Calculated properties

We ran WC on a (110)-oriented surface of platinum digermanide (space group Pnnm) (8.5-Å-thick slab) and found that its E_vac − E_F is 4.23 eV.